First-principles data

- intermetallic Hf₂MnCo (P4/mmm, no. 123), P4/mmm-ordered, unlike-pair fraction 33%: RPBE calculated band gap 0.00 eV
- intermetallic AuHg₃ (Pm3̄n, no. 223): PBE calculated band gap 0.00 eV
- SnPtS4 (P2/m), +1% biaxial strain in the (100) plane, other dimensions held: mBJ calculated band gap 1.17 eV
- ScAgZr2O6 (I-42m): PBEsol calculated band gap 1.81 eV